SevenNet-l3i5 (machine-learned potential) run on rhombohedral Bi2AgPtO6 in R3, No. 146, neutral O-site vacancy (3-fold site), 30-atom simulation cell, with respect to the elemental phases finished: E_f = 1.34 eV
DFT (LDA) run on rhombohedral Hf2Te3 in R-3, No. 148, neutral N interstitial, supercell size: 30 atoms, chemical potential limit: Te-rich (remark: doubtful: it includes the strain energy of another functional's geometry) finished: E_f = -1.84 eV
vdW-DF-C09 run on trigonal Sn2Ti2SSe7 in P3m1, No. 156, neutral Sn-site vacancy (site 1 of 2), 36-atom simulation cell, with respect to the elemental phases (remark: doubtful: it includes the strain energy of another functional's geometry) finished: E_f = 3.86 eV
r2SCAN+D3(BJ) run on monoclinic Mo4S5SeTe2 in Pm, No. 6, neutral Li interstitial, 24-atom simulation cell, with respect to the elemental phases finished: E_f = -0.97 eV
DFT-PBEsol run on CdZnTe2 in P-4m2, neutral Cd-on-Te antisite (next to 4 Cd), 32-atom cell, from the pure elements (remark: doubtful: it includes the strain energy of another functional's geometry) finished: E_f = 2.81 eV
DFT-HSE06 run on monoclinic BaSbAs2 in C2/m, No. 12, neutral H interstitial, 32-atom simulation cell, with respect to the elemental phases (remark: doubtful: it includes the strain energy of another functional's geometry) finished: E_f = 1.05 eV
DFT-r2SCAN run on In3Ga3AsSb5 in P3m1, neutral In vacancy (site 1 of 3), 36-atom cell, from the pure elements (remark: doubtful) finished: E_f = 2.38 eV
DFT (LDA) run on monoclinic Pt2TiHfSe8 in C2, No. 5, neutral Ti antisite on the Pt site (site 1 of 2), 36-atom simulation cell, with respect to the elemental phases (remark: doubtful: it includes the strain energy of another functional's geometry) finished: E_f = -2.23 eV
PET-OMat-S (machine-learned potential) run on trigonal Ga3PAs2 in P3m1, No. 156, neutral As-site vacancy (site 1 of 4), 36-atom simulation cell, with respect to the elemental phases finished: E_f = 2.82 eV
r2SCAN+rVV10 run on monoclinic Ge7Si in Pm, No. 6, neutral Si-site vacancy, supercell size: 32 atoms, chemical potential limit: Si-rich finished: E_f = 2.78 eV
r2SCAN+D3(BJ) run on trigonal GaZnCuY3Mg3 in P3, No. 143, neutral Mg-site vacancy, 27-atom simulation cell, with respect to the elemental phases finished: E_f = 1.88 eV
MACE-MPA-0 (machine-learned potential) run on CsK2YbP2O8 in P-3m1, neutral K vacancy, 28-atom cell, from the pure elements (remark: doubtful: the result may have an error that comes from the set-up or the analysis) finished: E_f = 4.35 eV
r2SCAN+SOC run on orthorhombic Zn6AuIr5 in Immm, No. 71, neutral Ir-site vacancy (site 1 of 3), 24-atom simulation cell, with respect to the elemental phases (remark: doubtful: it includes the strain energy of another functional's geometry) finished: E_f = 0.12 eV
r2SCAN+D3(BJ)-ATM run on orthorhombic In2Ag5Au in Pbam, No. 55, neutral In antisite on the Ag site (site 2 of 3), 32-atom simulation cell, with respect to the elemental phases finished: E_f = 0.28 eV
PET-MAD-S 1.6 (machine-learned potential) run on cubic RuV15 in Pm-3m, No. 221, neutral vanadium-site vacancy (site 1 of 4), supercell size: 32 atoms, chemical potential limit: Ru-rich finished: E_f = 3.27 eV
DFT-r2SCAN run on orthorhombic Rh5W in Amm2, No. 38, neutral Rh-site vacancy (site 5 of 5), supercell size: 36 atoms, chemical potential limit: W-rich finished: E_f = 2.10 eV
DFT-HSE06 run on rhombohedral Ru3WGe4 in R3, No. 146, neutral W-site vacancy, 32-atom simulation cell, with respect to the elemental phases (remark: doubtful: it includes the strain energy of another functional's geometry) finished: E_f = -0.26 eV
r2SCAN+D3(BJ)-ATM run on orthorhombic V3C in Pmmn, No. 59, neutral vanadium-site vacancy (15-fold site), supercell size: 32 atoms, chemical potential limit: C-rich (remark: doubtful: it includes the strain energy of another functional's geometry) finished: E_f = 3.29 eV
DFT-PBEsol run on rhombohedral AlGa7As7Sb in R3m, No. 160, neutral Ga-site vacancy (site 7 of 7), 48-atom simulation cell, with respect to the elemental phases finished: E_f = 3.00 eV
SevenNet-l3i5 (machine-learned potential) run on tetragonal La5PSb4 in I4/mmm, No. 139, neutral Sb self-interstitial, 30-atom simulation cell, with respect to the elemental phases finished: E_f = 3.13 eV
DFT (LDA) run on tetragonal NbTaO4 in I4_1, No. 80, neutral O-site vacancy (site 2 of 4), 24-atom simulation cell, with respect to the elemental phases (remark: doubtful: it includes the strain energy of another functional's geometry) finished: E_f = 6.51 eV
r2SCAN+D3(BJ)-ATM run on rhombohedral BiZn2SbO6 in R-3, No. 148, neutral Zn antisite on the Sb site, 40-atom simulation cell, with respect to the elemental phases finished: E_f = 4.00 eV
DFT-PBEsol run on cubic PtRhGe in F-43m, No. 216, neutral Rh antisite on the Ge site, 24-atom simulation cell, with respect to the elemental phases finished: E_f = 3.71 eV
DFT-HSE06 run on hexagonal Zn2Ag3La in P6/mmm, No. 191, neutral Ag antisite on the Zn site, 36-atom simulation cell, with respect to the elemental phases (remark: doubtful: it includes the strain energy of another functional's geometry) finished: E_f = 0.43 eV